First-principles data

Compound & Case & Functional & Remark & Result \\
\hline
H interstitial (H_i) near the interface, o-Hf0.5Zr0.5O2(100) on a-Al2O3 & distance to interface 2 = 2.5 Å, in a-Al2O3, CN(O) = 1 at q = +1, CN(Al) = 2 at q = -1 & HSE06 hybrid DFT & one site in one model; a metastable level; this method missed its lab check & trap level E_t(0/-1) referenced to E_V of orthorhombic Hf0.5Zr0.5O2 1.82 eV; transition level below conduction band of orthorhombic Hf0.5Zr0.5O2 (0/-1) 3.75 eV; trap energy E_T − E_V for the 0/-1 transition, with respect to the a-Al2O3 valence band 1.44 eV; trap level (0/-1) below E_C of a-Al2O3 4.00 eV \\
hydroxyl-covered (0001) face of alpha-Al2O3 with 15.3 bridged OH groups/nm² & band of the O-H stretch of OH bonded to two Al (the higher in wavenumber of 2 such; 2 modes per cell) at the reacting site before the step O-H* + O-HfCl3* → (O)2HfCl2* + HCl (earlier: HfCl4 binds at O-H and loses Cl as HCl), simulation cell of 1.4 nm² & r2SCAN+rVV10 & - & average length of the stretching bonds 0.958 Å; Cartesian IFC between the bonded atoms in the bond direction 51.1 eV/Å² \\
gaseous Ti((CH3)3CNH)F3 & - & ωB97X-D3(BJ) & - & dipole moment 3.75 D \\
one N atom replacing one O atom in amorphous In-Ga oxide (In:Ga atomic ratio 1:2) & averaged over sites, Fermi level at E_C, chemical potentials from ½N2 and ½O2 & DD-PBE0 & a learned potential made the glass; not checked against measurements, and a related check on crystals missed; a single hole may be bound too weakly & defect formation energy E^f[X^q] for q = 0 4.73 eV \\
native oxide of tungsten, modeled as amorphous WO3 with 4.1 OH per nm² & reaction O-H* + MoO2Br2 → O-MoOBr2(OH)*, supercell area of 1.46 nm² & HSE06-D3(BJ)//r2SCAN+rVV10 & not checked against measurements; includes a surface proton's move; one patch of a glass that a learned potential made & energy of the adsorbed products relative to the separated reactants, with surface annealing -0.75 eV \\
GeCl4 adsorbed on α-cristobalite SiO2(101) with 2.4 –OSi(CH3)3 and 2.4 –OH per nm² & adsorbed as the whole molecule, 0.61 per square nanometre & ωB97M-V//r2SCAN+rVV10 & not checked against measurements; distant slab atoms move, so it may depend on the cell's size; one of several forms of this termination & adsorption energy (negative if bound) -0.45 eV \\
polar Pca2₁ HfO2 containing La on 6.25% of cation sites together with compensating O-site vacancies on 1.56% of O sites & (001)-oriented film, ε = +2% (biaxial), one Hf30La2O63 special quasirandom structure, monodomain, x1 along the long cell axis, x3 along P referenced to fluorite & DFT (PBEsol) & not checked against measurements & elastic tensor component C44 80 GPa; elastic tensor component C55 56 GPa; elastic tensor component C66 91 GPa \\
monoclinic (P21/c) ZrO2 with Si on 12.5% of the cation sites & stress-free, one quasi-random Zr28Si4O64 cell & r2SCAN meta-GGA & the monoclinic phase is strongly distorted; a more distorted form of the stress-free monoclinic phase is lower & average clamped static dielectric constant 21.8; smallest principal component of the clamped static dielectric tensor 18.2; intermediate principal value of the clamped static dielectric tensor 22.1; highest principal static k value at fixed strain 24.9 \\
dissociation of adsorbed CO into C* and O* on Ru(10-11) & - & optB88-vdW//rev-vdW-DF2 & not checked against measurements & ΔE_r (each adsorbed species calculated separately) -0.69 eV \\
otherwise H-passivated Si(001)-2×1 surface & reaction SiH2Cl2(g) → SiH2Cl* + Cl* (dissociative adsorption) at neighbouring atoms of two dimers in one row (bare Si and bare Si), surface supercell of 2.36 nm² & r2SCAN+rVV10 & this method missed its lab check on barriers & activation energy from the adsorbed state 0.35 eV; apparent barrier referenced to separated reactants -0.02 eV; reverse barrier height E_b,rev 2.50 eV; overall reaction barrier, maximum energy rise from any state to a subsequent state 0.35 eV \\
SbHI⁺ + H + 2e⁻ channel in electron ionization of gaseous SbH2I & - & ωB97M-V//ωB97X-D3(BJ) & not checked against measurements & E_th (thermochemical, 0 K) 10.81 eV \\
gaseous TeOBr2⁻ & doublet, anion of: dibromooxotellurium & ωB97X-D3(BJ) & - & vibrational wavenumber in the harmonic approximation (mode 1 out of 6, lowest first) 57 cm⁻¹; vibrational wavenumber in the harmonic approximation (mode 2 out of 6, lowest first) 64 cm⁻¹; vibrational wavenumber in the harmonic approximation (mode 3 out of 6, lowest first) 158 cm⁻¹; vibrational wavenumber in the harmonic approximation (mode 4 out of 6, lowest first) 159 cm⁻¹; vibrational wavenumber in the harmonic approximation (mode 5 out of 6, lowest first) 232 cm⁻¹; vibrational wavenumber in the harmonic approximation (mode 6 out of 6, lowest first) 855 cm⁻¹ \\
gaseous FCO & name: fluoroformyl radical & ωB97M-V//ωB97X-D3(BJ) & - & positive-ion energy change on relaxing from the neutral's geometry -2.02 eV; change in the anion's energy on relaxing from the neutral's geometry (the anion is much stretched) -0.97 eV \\
ClO⁻ + F dissociation channel of electron attachment to an isolated ClOF molecule & - & r2SCAN-D4//ωB97X-D3(BJ) & not checked against measurements & E_th (thermochemical, 0 K) -0.37 eV \\
Ar–In pair (neutral atoms, isolated) & state: lowest found, energy reference: free atoms & scalar-relativistic PBE0 & not checked against measurements & interatomic potential energy U(r) at r = 2 Å 3.837 eV; interatomic potential energy U(r) at r = 2.2 Å 1.954 eV; interatomic potential energy U(r) at r = 2.4 Å 0.998 eV; interatomic potential energy U(r) at r = 2.6 Å 0.503 eV; interatomic potential energy U(r) at r = 2.8 Å 0.245 eV; interatomic potential energy U(r) at r = 3 Å 0.111 eV \\
an isolated pair of neutral Ar and Sc atoms & lowest electronic state found, positive if the Sc end is positive & scalar-relativistic r2SCAN & - & μ(R = 1.8 Å) -1.75 D; μ(R = 2 Å) -2.78 D; μ(R = 2.2 Å) -3.41 D; μ(R = 2.4 Å) -2.72 D; μ(R = 2.6 Å) -2.48 D; μ(R = 2.8 Å) -2.14 D \\